Relaxed structures from a DFT study of interstitial O near the interface of amorphous Al2O3 on β-Ga2O3(-201)

They can include metastable forms and reference structures, such as a clean host or a free molecule. Learned potentials proposed many of the starting structures, and made any amorphous part.

A periodic cell (Al48Ga60O163, charge +1, net moment 1 μB), relaxed in HSE06:
271
Lattice="10.5862 0 0 0.3246 10.5813 0 0 0 25.3893" pbc="T T T"
Al 0.453 9.924 0.029
Ga 5.961 8.678 0.132
Ga 3.668 6.653 0.223
Ga 7.833 0.144 0.437
Ga 9.87 2.254 0.351
Ga 1.678 4.24 0.407
O 3.367 4.85 0.794
O 5.439 6.941 0.779
O 0.991 2.667 1.05
O 7.606 9.069 1.019
O 0.39 5.508 1.061
O 4.752 9.952 1.103
O 9.589 0.469 1.172
O 3.874 1.904 1.236
O 6.199 4.009 1.152
O 8.381 6.127 1.169
O 6.646 1.432 1.254
O 2.601 7.69 1.283
O 10.481 8.492 1.312
O 1.839 10.423 1.31
O 8.815 3.384 1.417
Ga 6.452 5.887 2.015
Ga 4.331 3.765 2.072
Ga 2.07 1.608 2.222
Ga 1.032 7.189 2.243
Ga 8.687 8.027 2.189
Ga 3.203 9.277 2.165
Ga 5.057 0.799 2.419
Ga 7.265 2.904 2.476
Ga 9.375 4.948 2.481
Ga 10.841 10.114 2.625
O 2.755 3.219 3.144
O 4.927 5.316 3.105
O 7.111 7.369 3.143
O 3.309 0.391 3.295
O 5.502 2.528 3.328
O 9.892 6.72 3.257
O 7.66 4.641 3.356
O 2.071 6.035 3.423
O 4.284 8.191 3.412
O 1.483 8.838 3.405
O 9.25 9.46 3.442
O 0.618 1.088 3.47
O 6.453 10.26 3.5
O 8.32 1.772 3.597
O 10.521 3.933 3.566
Ga 3.781 6.5 3.948
Ga 5.982 8.543 4.006
Ga 10.003 2.271 4.144
Ga 1.657 4.363 4.06
Ga 7.788 0.109 4.151
Ga 9.766 6.889 5.13
Ga 3.201 0.53 5.151
Ga 5.388 2.656 5.187
Ga 7.569 4.776 5.205
Ga 1.39 8.963 5.245
O 4.902 0.969 5.709
O 7.081 3.092 5.746
O 9.273 5.216 5.72
O 0.859 7.289 5.735
O 3.074 9.443 5.744
O 4.241 3.848 5.944
O 1.507 4.496 5.927
O 6.425 5.969 5.949
O 3.678 6.612 5.856
O 5.873 8.717 5.889
O 7.696 0.268 5.992
O 2.076 1.722 5.97
O 9.882 2.4 5.993
O 8.624 8.063 5.95
O 10.807 10.174 5.987
Ga 4.864 5.395 6.932
Ga 1.912 6.245 6.947
Ga 7.065 7.503 6.947
Ga 4.11 8.364 6.928
Ga 0.512 1.15 6.977
Ga 8.116 2.043 7.008
Ga 2.69 3.267 6.964
Ga 10.3 4.157 6.98
Ga 9.241 9.602 6.977
Ga 6.265 10.498 6.966
O 2.535 7.798 7.942
O 9.325 0.798 8
O 6.553 1.465 7.994
O 0.93 2.922 7.991
O 8.739 3.592 8.005
O 3.118 5.043 7.981
O 0.356 5.678 7.992
O 5.288 7.143 7.964
O 7.468 9.247 7.982
O 4.722 9.91 7.965
O 1.548 0.087 8.218
O 3.732 2.216 8.21
O 5.902 4.344 8.216
O 8.093 6.445 8.217
O 10.276 8.543 8.22
Ga 3.249 0.528 8.738
Ga 5.416 2.667 8.778
Ga 7.588 4.781 8.794
Ga 9.789 6.865 8.779
Ga 1.391 8.979 8.75
Ga 0.815 3.066 9.845
Ga 3.007 5.172 9.844
Ga 5.196 7.273 9.821
Ga 7.37 9.386 9.839
Ga 9.218 0.935 9.851
O 0.323 1.387 10.411
O 2.51 3.497 10.412
O 4.691 5.617 10.436
O 6.876 7.713 10.421
O 9.054 9.837 10.414
O 5.892 0.028 10.587
O 3.141 0.664 10.607
O 8.071 2.138 10.64
O 5.322 2.805 10.648
O 10.246 4.254 10.64
O 4.035 8.456 10.609
O 1.273 9.109 10.616
O 7.496 4.918 10.669
O 1.849 6.351 10.655
O 9.686 7.005 10.652
Ga 1.377 0.303 11.608
Ga 6.505 1.557 11.623
Ga 2.469 7.897 11.623
Ga 10.105 8.758 11.646
Ga 4.662 10.026 11.573
Ga 3.56 2.443 11.655
Ga 8.694 3.682 11.651
Ga 5.727 4.557 11.696
Ga 0.283 5.784 11.671
Ga 7.918 6.655 11.693
O 2.017 1.826 12.638
O 8.545 8.204 12.648
O 2.894 9.634 12.641
O 10.731 10.311 12.618
O 4.76 1.217 12.699
O 6.96 3.344 12.742
O 4.16 3.988 12.671
O 6.344 6.103 12.706
O 7.543 0.495 12.831
O 9.141 5.441 12.775
O 0.696 7.554 12.767
O 5.707 8.989 12.786
O 9.733 2.62 12.856
O 1.315 4.706 12.868
O 3.463 6.878 12.925
Ga 9.245 0.93 13.324
Ga 5.162 7.35 13.348
Ga 0.854 3.019 13.381
Ga 2.988 5.181 13.437
Ga 7.392 9.396 13.376
Al 2.819 9.748 14.4
Al 4.704 1.249 14.497
Al 6.935 3.404 14.531
Al 9.178 5.516 14.588
Al 0.584 7.656 14.568
O 4.463 10.198 14.913
O 6.329 1.797 14.992
O 8.577 3.905 15.114
O 0.221 5.996 15.127
O 2.193 8.245 15.121
O 1.327 0.224 15.176
O 9.127 1.005 15.175
O 0.78 2.883 15.216
O 5.367 7.49 15.191
O 7.295 9.547 15.22
O 5.738 4.566 15.266
O 2.923 5.063 15.254
O 8.045 6.715 15.29
O 3.582 2.331 15.391
O 10.023 8.781 15.372
Al 6.413 6.183 15.751
Al 1.908 1.702 16.012
Al 7.33 0.686 16.098
Al 4.114 3.934 16.1
Al 5.587 9.129 16.104
Al 10.542 10.365 16.135
Al 9.685 2.702 16.173
Al 1.427 5.17 16.441
Al 8.489 8.348 16.406
Al 2.41 8.293 16.9
O 5.646 0.181 17.027
O 0.128 1.332 17.133
O 8.002 2.21 17.061
O 10.559 4.146 17.175
O 3.989 9.047 17.221
O 8.741 10.183 17.217
O 1.576 6.782 17.342
O 6.775 8.223 17.314
O 2.79 4.187 17.425
O 7.074 5.569 17.418
O 1.056 9.369 17.498
O 2.616 1.004 17.554
O 5.886 6.167 17.659
O 9.378 7.296 17.672
O 5.28 3.574 17.752
Al 4.113 0.118 17.909
Al 7.03 3.145 18.223
Al 1.093 0.388 18.299
Al 8.597 5.993 18.586
Al 0.408 7.638 18.591
Al 7.817 0.382 18.832
Al 3.904 4.085 18.76
Al 10.209 3.981 18.872
O 8.434 4.176 18.853
Al 6.616 8.188 19.108
O 6.642 1.741 19.234
O 10.409 5.729 19.489
O 2.075 7.859 19.65
O 4.363 0.379 19.663
O 4.137 5.517 19.727
O 4.909 8.271 19.717
O 7.556 9.528 19.724
O 0.466 2.815 19.835
O 7.549 6.767 19.753
O 9.143 0.634 19.899
O 10.296 8.579 19.94
O 1.164 0.13 19.966
O 3.487 2.872 19.973
Al 3.578 7.132 20.159
Al 5.192 1.985 20.307
Al 1.939 3.032 20.801
Al 4.406 9.653 20.798
Al 10.522 1.225 20.922
Al 1.217 9.07 20.89
Al 9.05 9.564 20.914
O 5.798 3.66 20.951
Al 0.249 5.81 21.25
Al 5.01 5.25 21.36
Al 7.96 6.483 21.462
O 1.622 4.657 21.581
O 9.197 5.202 21.84
O 4.058 6.817 21.839
O 2.906 9.379 21.773
O 1.556 1.805 21.946
O 10.593 10.209 21.94
O 5.369 1.421 21.992
O 0.859 7.284 21.984
O 8.643 8.008 21.964
O 6.371 6.209 22.084
O 5.537 9.272 22.08
O 9.479 2.182 22.231
O 8.13 10.523 22.327
O 4.236 4.336 22.727
Al 6.145 0.02 22.761
Al 5.576 3.082 22.77
Al 5.452 7.615 22.848
Al 8.861 3.695 22.913
Al 2.601 4.759 23.116
Al 9.243 0.631 23.233
O 7.158 3.662 23.482
Al 3.081 9.387 23.57
Al 1.716 1.709 23.676
Al 0.946 7.342 23.723
Al 8.607 8.276 23.714
O 6.895 7.941 23.994
O 3.028 0.513 24.1
O 2.012 3.412 24.105
O 2.161 6.109 24.188
O 9.84 7.018 24.247
O 4.242 8.137 24.195
O 1.499 8.924 24.25
O 0.221 1.011 24.353
O 5.247 2.386 24.412
O 9.718 4.128 24.411
O 9.4 9.715 24.412
O 6.169 10.468 24.503
O 8.249 1.657 24.677
Al 4.465 0.941 25.153
Al 6.793 2.849 25.153
Al 9.565 5.635 25.306

A periodic cell (Al48Ga60O163), relaxed in HSE06:
271
Lattice="10.5862 0 0 0.3246 10.5813 0 0 0 25.3893" pbc="T T T"
Al 0.475 9.922 0.036
Ga 5.968 8.68 0.123
Ga 3.674 6.652 0.215
Ga 7.845 0.137 0.44
Ga 9.881 2.244 0.364
Ga 1.687 4.228 0.444
O 3.376 4.846 0.812
O 5.447 6.937 0.773
O 7.611 9.066 1.025
O 0.99 2.661 1.083
O 0.4 5.506 1.077
O 4.763 9.944 1.108
O 9.602 0.461 1.185
O 3.885 1.899 1.238
O 6.209 4.006 1.158
O 8.393 6.126 1.169
O 6.657 1.425 1.264
O 2.615 7.682 1.292
O 10.496 8.484 1.319
O 1.853 10.417 1.32
O 8.819 3.379 1.417
Ga 6.456 5.882 2.011
Ga 4.343 3.756 2.079
Ga 2.08 1.593 2.233
Ga 8.695 8.018 2.186
Ga 3.218 9.267 2.165
Ga 1.044 7.181 2.251
Ga 5.07 0.787 2.417
Ga 7.273 2.895 2.482
Ga 9.382 4.94 2.482
Ga 10.851 10.1 2.633
O 2.765 3.209 3.149
O 4.939 5.308 3.109
O 7.118 7.358 3.14
O 3.321 0.381 3.297
O 5.509 2.518 3.331
O 9.898 6.709 3.261
O 7.67 4.63 3.36
O 2.081 6.021 3.426
O 4.295 8.178 3.414
O 1.492 8.825 3.412
O 9.257 9.446 3.443
O 0.628 1.073 3.479
O 6.462 10.247 3.501
O 8.331 1.758 3.595
O 10.529 3.92 3.566
Ga 3.79 6.489 3.952
Ga 5.992 8.53 4.009
Ga 10.013 2.258 4.145
Ga 1.665 4.351 4.065
Ga 7.797 0.097 4.152
Ga 9.77 6.873 5.135
Ga 3.209 0.511 5.155
Ga 5.394 2.637 5.191
Ga 7.575 4.758 5.209
Ga 1.396 8.945 5.253
O 4.911 0.948 5.705
O 7.09 3.071 5.741
O 9.28 5.197 5.717
O 0.867 7.268 5.731
O 3.084 9.421 5.739
O 4.243 3.83 5.937
O 1.512 4.477 5.927
O 6.427 5.952 5.945
O 3.685 6.594 5.856
O 8.626 8.046 5.947
O 5.879 8.697 5.889
O 7.701 0.248 5.989
O 2.08 1.705 5.962
O 9.887 2.381 5.991
O 10.809 10.158 5.979
Ga 4.868 5.374 6.935
Ga 4.115 8.343 6.934
Ga 0.517 1.129 6.978
Ga 8.121 2.021 7.009
Ga 2.696 3.244 6.965
Ga 10.304 4.136 6.981
Ga 1.916 6.225 6.95
Ga 7.068 7.484 6.952
Ga 9.245 9.584 6.98
Ga 6.271 10.475 6.969
O 2.537 7.779 7.936
O 9.329 0.774 7.996
O 6.557 1.442 7.986
O 0.933 2.897 7.983
O 8.741 3.572 7.995
O 3.124 5.018 7.974
O 0.359 5.659 7.985
O 5.291 7.119 7.966
O 7.472 9.225 7.983
O 4.726 9.888 7.959
O 1.56 0.056 8.2
O 3.742 2.183 8.195
O 5.91 4.312 8.2
O 8.101 6.416 8.202
O 10.288 8.518 8.202
Ga 3.254 0.5 8.747
Ga 5.42 2.64 8.78
Ga 7.591 4.757 8.794
Ga 9.792 6.848 8.776
Ga 1.395 8.958 8.759
Ga 0.813 3.03 9.842
Ga 3.015 5.135 9.842
Ga 5.2 7.24 9.834
Ga 7.372 9.357 9.849
Ga 9.216 0.902 9.856
O 0.33 1.345 10.384
O 2.515 3.456 10.382
O 4.702 5.574 10.418
O 6.888 7.676 10.403
O 9.063 9.799 10.398
O 3.139 0.622 10.602
O 8.057 2.104 10.616
O 5.318 2.762 10.639
O 10.24 4.221 10.617
O 1.862 6.324 10.634
O 9.695 6.99 10.638
O 4.041 8.426 10.61
O 1.277 9.081 10.614
O 6.211 10.565 10.597
O 7.497 4.888 10.656
Ga 1.369 0.27 11.611
Ga 6.503 1.522 11.633
Ga 3.551 2.399 11.637
Ga 8.685 3.644 11.642
Ga 0.289 5.754 11.644
Ga 2.484 7.859 11.631
Ga 4.669 9.979 11.61
Ga 5.727 4.524 11.701
Ga 7.913 6.635 11.694
Ga 10.103 8.733 11.658
O 2.001 1.803 12.612
O 4.15 3.946 12.643
O 8.538 8.184 12.648
O 2.889 9.596 12.636
O 10.717 10.288 12.612
O 4.728 1.158 12.676
O 6.956 3.304 12.714
O 9.156 5.435 12.728
O 6.347 6.07 12.69
O 0.734 7.511 12.734
O 7.539 0.447 12.825
O 9.733 2.556 12.809
O 1.325 4.668 12.827
O 5.721 8.916 12.826
O 3.496 6.833 12.93
Ga 9.227 0.892 13.368
Ga 0.835 2.993 13.366
Ga 2.993 5.137 13.435
Ga 5.187 7.281 13.449
Ga 7.396 9.364 13.442
Al 2.818 9.706 14.399
Al 4.627 1.206 14.479
Al 6.922 3.394 14.525
Al 9.187 5.501 14.538
Al 0.658 7.58 14.535
O 6.245 1.787 14.89
O 4.455 10.135 14.885
O 8.604 3.895 14.961
O 1.316 0.223 15.105
O 0.238 5.939 15.08
O 2.237 8.195 15.121
O 9.072 0.94 15.216
O 0.73 2.889 15.191
O 5.694 4.533 15.2
O 2.898 5.036 15.246
O 3.505 2.3 15.344
O 8.049 6.66 15.293
O 5.397 7.395 15.297
O 10.079 8.676 15.269
O 7.323 9.537 15.291
Al 6.452 6.064 15.883
Al 1.836 1.704 16.003
Al 7.168 0.833 16.105
Al 4.058 3.887 16.083
Al 10.622 10.279 16.062
Al 9.618 2.734 16.164
Al 5.614 9.085 16.16
Al 1.364 5.133 16.43
Al 8.56 8.179 16.357
O 7.829 2.497 16.846
O 5.522 0.232 16.949
Al 2.411 8.261 16.926
O 0.098 1.337 17.089
O 10.483 4.143 17.166
O 3.999 9.024 17.243
O 1.551 6.754 17.334
O 9.244 9.7 17.268
O 2.633 4.156 17.41
O 6.894 5.324 17.407
O 6.82 8.156 17.354
O 1.162 9.423 17.396
O 7.995 0.128 17.527
O 2.578 1.034 17.542
O 5.068 3.567 17.651
O 9.377 7.079 17.662
Al 4.054 0.138 17.889
Al 6.93 3.491 18.025
Al 1.057 0.389 18.256
Al 8.217 5.946 18.362
Al 3.777 4.137 18.712
Al 0.361 7.384 18.684
Al 10.206 4.09 18.896
O 8.45 4.255 18.951
Al 6.639 8.27 19.122
Al 7.617 0.621 19.19
O 6.558 2.019 19.181
O 4.365 0.442 19.648
O 10.722 5.712 19.558
O 2.096 7.882 19.632
O 4.149 5.557 19.679
O 7.518 6.82 19.726
O 4.926 8.33 19.715
O 1.107 0.156 19.934
O 0.426 2.862 19.871
O 10.297 8.55 19.923
O 7.482 9.618 19.862
O 9.084 0.68 20.039
O 3.451 2.949 19.988
Al 3.606 7.177 20.126
Al 5.136 2.11 20.298
Al 1.903 3.064 20.818
Al 1.228 9.083 20.84
Al 4.421 9.709 20.786
Al 10.529 1.253 20.941
Al 9.081 9.549 20.932
O 5.768 3.726 21.005
Al 0.319 5.799 21.306
Al 5.004 5.303 21.365
Al 7.988 6.482 21.405
O 1.654 4.639 21.683
O 2.912 9.421 21.746
O 9.233 5.216 21.84
O 4.083 6.864 21.81
O 5.406 1.469 21.967
O 1.568 1.805 21.95
O 0.902 7.295 22.007
O 8.664 8.001 21.957
O 10.615 10.199 21.953
O 6.4 6.243 22.069
O 5.519 9.322 22.102
O 9.505 2.191 22.279
O 8.144 10.511 22.382
Al 6.15 0.06 22.765
Al 5.6 3.134 22.78
O 4.281 4.417 22.803
Al 5.479 7.644 22.83
Al 8.891 3.72 22.919
Al 9.266 0.627 23.247
Al 2.633 4.744 23.183
O 7.191 3.68 23.502
Al 3.104 9.395 23.541
Al 1.731 1.703 23.679
Al 0.972 7.358 23.737
Al 8.622 8.289 23.699
O 6.911 7.961 23.991
O 3.05 0.517 24.094
O 2.047 3.389 24.153
O 2.181 6.117 24.223
O 4.259 8.144 24.186
O 9.863 7.033 24.256
O 1.533 8.935 24.262
O 0.242 1.009 24.372
O 5.271 2.397 24.411
O 9.748 4.144 24.42
O 9.426 9.711 24.43
O 6.18 10.484 24.511
O 8.266 1.656 24.696
Al 4.48 0.954 25.149
Al 6.819 2.854 25.157
Al 9.587 5.649 25.308

A periodic cell (Al48Ga60O163, charge -1, net moment 1 μB), relaxed in HSE06:
271
Lattice="10.5862 0 0 0.3246 10.5813 0 0 0 25.3893" pbc="T T T"
Al 0.451 9.93 0.036
Ga 5.956 8.689 0.128
Ga 3.66 6.659 0.216
Ga 7.833 0.143 0.437
Ga 9.867 2.254 0.356
Ga 1.676 4.237 0.443
O 3.368 4.852 0.812
O 5.436 6.942 0.771
O 7.599 9.075 1.028
O 0.978 2.668 1.081
O 0.381 5.509 1.071
O 4.75 9.949 1.109
O 9.589 0.467 1.183
O 3.876 1.903 1.24
O 6.201 4.007 1.156
O 8.376 6.126 1.173
O 6.645 1.43 1.264
O 2.6 7.692 1.289
O 10.482 8.491 1.32
O 1.841 10.425 1.317
O 8.815 3.384 1.423
Ga 6.452 5.888 2.006
Ga 4.338 3.761 2.077
Ga 2.072 1.601 2.231
Ga 8.687 8.027 2.188
Ga 3.206 9.274 2.169
Ga 1.034 7.191 2.253
Ga 5.064 0.794 2.419
Ga 7.27 2.899 2.483
Ga 9.378 4.945 2.486
Ga 10.843 10.111 2.634
O 2.762 3.216 3.14
O 4.937 5.312 3.1
O 7.113 7.364 3.135
O 3.316 0.388 3.297
O 5.509 2.523 3.334
O 9.895 6.716 3.26
O 7.668 4.632 3.365
O 2.082 6.027 3.409
O 4.294 8.181 3.4
O 1.488 8.836 3.409
O 9.251 9.454 3.441
O 0.623 1.082 3.474
O 6.462 10.252 3.498
O 8.331 1.76 3.593
O 10.529 3.924 3.563
Ga 3.791 6.493 3.946
Ga 5.988 8.535 4.006
Ga 1.665 4.359 4.057
Ga 7.794 0.102 4.161
Ga 10.01 2.264 4.152
Ga 9.778 6.883 5.138
Ga 3.216 0.519 5.159
Ga 5.411 2.638 5.201
Ga 7.586 4.756 5.218
Ga 1.403 8.957 5.255
O 4.924 0.947 5.7
O 7.108 3.067 5.747
O 9.295 5.201 5.708
O 0.883 7.271 5.712
O 3.101 9.42 5.72
O 3.704 6.593 5.841
O 4.261 3.836 5.934
O 1.532 4.494 5.91
O 6.441 5.953 5.946
O 8.633 8.057 5.942
O 5.886 8.695 5.88
O 7.708 0.255 5.994
O 2.088 1.718 5.951
O 9.895 2.389 5.993
O 10.815 10.172 5.97
Ga 4.886 5.376 6.944
Ga 1.935 6.224 6.936
Ga 4.138 8.344 6.921
Ga 0.526 1.14 6.991
Ga 8.139 2.024 7.041
Ga 2.712 3.254 6.962
Ga 10.317 4.146 6.976
Ga 7.082 7.486 6.957
Ga 9.259 9.596 6.994
Ga 6.285 10.483 6.973
O 2.567 7.771 7.907
O 9.349 0.777 8.008
O 6.565 1.447 7.995
O 0.964 2.934 7.955
O 8.76 3.583 8
O 3.147 5.027 7.967
O 0.378 5.664 7.973
O 5.308 7.122 7.964
O 7.473 9.223 7.971
O 4.744 9.888 7.952
O 1.603 0.042 8.151
O 3.768 2.185 8.182
O 5.934 4.309 8.201
O 8.122 6.411 8.194
O 10.323 8.502 8.163
Ga 3.277 0.506 8.741
Ga 1.428 8.948 8.727
Ga 5.434 2.645 8.804
Ga 7.609 4.761 8.816
Ga 9.811 6.849 8.778
Ga 0.85 3.101 9.821
Ga 3.044 5.159 9.847
Ga 5.218 7.251 9.842
Ga 7.371 9.357 9.844
Ga 9.291 0.88 9.915
O 0.434 1.389 10.237
O 9.08 9.753 10.306
O 2.565 3.474 10.361
O 4.738 5.577 10.406
O 6.91 7.669 10.391
O 3.197 0.637 10.594
O 10.267 4.24 10.643
O 1.887 6.332 10.636
O 9.706 6.978 10.627
O 4.075 8.441 10.627
O 1.347 9.069 10.558
O 6.241 10.572 10.623
O 8.113 2.084 10.657
O 5.352 2.763 10.661
O 7.521 4.872 10.674
Ga 1.449 0.33 11.513
Ga 2.49 7.881 11.639
Ga 10.129 8.745 11.616
Ga 4.702 9.985 11.642
Ga 6.555 1.512 11.678
Ga 3.592 2.439 11.667
Ga 8.732 3.633 11.691
Ga 5.751 4.53 11.714
Ga 0.307 5.787 11.686
Ga 7.933 6.622 11.701
O 10.671 10.491 12.187
O 2.024 1.846 12.577
O 4.162 3.993 12.65
O 8.563 8.171 12.62
O 2.896 9.639 12.638
O 4.77 1.18 12.719
O 6.968 3.291 12.739
O 6.353 6.079 12.684
O 0.722 7.532 12.701
O 1.345 4.684 12.834
O 9.153 5.412 12.758
O 5.752 8.917 12.846
O 7.579 0.419 12.872
O 9.755 2.54 12.873
O 3.505 6.871 12.938
Ga 9.301 0.803 13.406
Ga 0.858 3.008 13.386
Ga 2.992 5.186 13.455
Ga 5.203 7.287 13.468
Ga 7.442 9.327 13.473
O 10.417 9.534 14.197
Al 2.826 9.764 14.409
Al 4.705 1.211 14.534
Al 6.936 3.372 14.541
Al 9.162 5.524 14.594
Al 0.473 7.81 14.553
O 4.487 10.142 14.91
O 6.332 1.758 14.993
O 1.45 0.389 15.124
O 8.584 3.891 15.05
O 0.207 6.063 15.062
O 2.138 8.301 15.143
O 0.8 3.02 15.222
O 5.696 4.515 15.204
O 9.121 1.049 15.258
O 2.92 5.098 15.266
O 8.002 6.644 15.307
O 5.359 7.38 15.319
O 7.298 9.494 15.311
O 3.582 2.345 15.356
Al 6.454 6.055 15.894
O 9.997 8.595 15.906
Al 10.729 10.364 15.944
Al 1.913 1.841 16.053
Al 4.088 3.931 16.087
Al 7.314 0.725 16.176
Al 9.639 2.748 16.196
Al 5.554 9.078 16.169
Al 1.335 5.197 16.394
Al 8.389 8.431 16.674
Al 2.324 8.329 16.938
O 5.573 0.176 17.029
O 7.941 2.345 17.044
O 0.159 1.445 17.088
O 10.449 4.223 17.175
O 3.938 9.06 17.253
O 2.616 4.17 17.398
O 6.87 5.271 17.415
O 1.48 6.81 17.365
O 6.689 8.121 17.418
O 1.144 9.569 17.402
O 8.511 10.255 17.391
O 2.631 1.123 17.588
O 5.062 3.548 17.68
Al 4.063 0.15 17.912
O 9.219 7.19 17.856
Al 6.936 3.421 18.081
Al 1.082 0.498 18.262
Al 8.116 5.941 18.418
Al 3.753 4.118 18.714
Al 0.29 7.384 18.724
Al 7.683 0.509 18.916
Al 10.175 4.118 18.899
O 8.42 4.265 19.006
O 6.566 1.926 19.172
Al 6.548 8.258 19.182
O 10.69 5.725 19.588
O 4.332 0.435 19.678
O 4.098 5.551 19.691
O 2.046 7.905 19.661
O 4.845 8.331 19.745
O 7.363 6.773 19.785
O 7.454 9.606 19.822
O 1.091 0.204 19.937
O 0.4 2.878 19.864
O 10.266 8.594 19.932
O 9.041 0.676 19.973
O 3.434 2.941 20.002
Al 3.539 7.165 20.146
Al 5.158 2.07 20.284
Al 1.882 3.06 20.817
Al 1.189 9.136 20.826
Al 4.362 9.712 20.805
Al 10.462 1.274 20.904
Al 9.019 9.584 20.9
O 5.761 3.715 20.991
Al 0.277 5.794 21.331
Al 4.976 5.29 21.358
Al 7.928 6.472 21.437
O 1.618 4.636 21.689
O 4.043 6.85 21.825
O 2.861 9.436 21.769
O 9.187 5.217 21.86
O 8.618 8 21.942
O 10.572 10.231 21.937
O 5.379 1.464 21.978
O 1.529 1.819 21.957
O 0.857 7.283 22.028
O 6.353 6.217 22.132
O 5.476 9.314 22.11
O 9.457 2.195 22.263
O 8.114 10.499 22.384
Al 6.12 0.052 22.758
Al 5.571 3.125 22.771
O 4.247 4.394 22.786
Al 5.437 7.636 22.843
Al 8.852 3.718 22.917
Al 9.242 0.631 23.233
Al 2.607 4.748 23.176
O 7.158 3.677 23.505
Al 3.07 9.399 23.554
Al 1.707 1.711 23.675
Al 0.941 7.356 23.748
Al 8.596 8.303 23.68
O 6.885 7.977 23.992
O 3.022 0.521 24.103
O 2.027 3.395 24.157
O 2.156 6.115 24.231
O 4.224 8.144 24.196
O 9.828 7.04 24.262
O 1.501 8.936 24.271
O 0.217 1.019 24.369
O 5.241 2.401 24.414
O 9.719 4.14 24.419
O 9.406 9.718 24.426
O 6.156 10.49 24.509
O 8.245 1.662 24.695
Al 4.457 0.956 25.148
Al 6.791 2.851 25.153
Al 9.562 5.648 25.307
